Computed values

We ran SevenNet-l3i5 (machine-learned potential) on CoPt2Cu (I-4m2) and found that its bulk modulus is 220 GPa. When SnC (R3m) (+1.5% biaxial strain in the (0001) plane, other dimensions held) is calculated with PBE, the mean distance to the nearest neighbour is 2.216 Å, the shortest distance from C to its first shell of neighbours is 2.213 Å and the longest distance from C to its first shell of neighbours is 2.228 Å. When rock-salt ScSb (Fm-3m) (+2% uniaxial strain along [001], other dimensions held) is calculated with LDA, the density of states within about 0.2 eV of the Fermi level is 0.189 states/eV per atom, the mean Fermi velocity is 6.803 10⁵ m/s, the energy relative to the unstrained cell is 4.786 meV/atom and the uniaxial stress, positive in tension is 3.220 GPa. We ran PBEsol+D3 on PbSiCl6 (P312) and found that its hole mass (harmonic mean over directions) is 2.207 m_e, its elastic constant C11 is 22.15 GPa, its elastic constant C12 is 21.41 GPa, its elastic constant C13 is 2.79 GPa and its elastic constant C33 is 23.79 GPa. We ran PBE on HfV2MoN4 (P2/m) (-1.6% biaxial strain in the (001) plane) and found that its density of states within about 0.2 eV of the Fermi level is 0.364 states/eV per atom, its energy relative to the unstrained cell is 9.570 meV/atom and its mean in-plane stress, positive in tension is -9.913 GPa. We ran PBE+D3(BJ) on K2Mg2SbBi (P4mm) and found that its calculated band gap is 0.97 eV. We ran HSE06 on Mn2P2O7 (P21/c) (-0.8% biaxial strain in the (001) plane) (remark: not the ground state) and found that its largest spin moment on one atom is 4.603 μB. We ran revPBE on cubic SrZrO3 and found that its electron effective mass is 0.51 electron masses. When MnP-type FeP (Pnma) (-2% biaxial strain in the (010) plane) is calculated with PBEsol (remark: doubtful), the density of states within about 0.2 eV of the Fermi level is 0.395 states/eV per atom. When CdGa2PbO6 (R-3) (at 3 GPa) is calculated with r2SCAN (remark: doubtful), the hole mass (harmonic mean over directions) is 2.118 m_e. When Cr2NCl (P3m1) is calculated with RPBE (remark: doubtful), the volume is 13.5 Å³ per atom. When CoAgZn2 (P4/mmm) (-0.5% biaxial strain in the (001) plane) is calculated with PET-MAD-S 1.6 (machine-learned potential), the energy relative to the unstrained cell is 0.127 meV/atom and the mean in-plane stress, positive in tension is -0.310 GPa.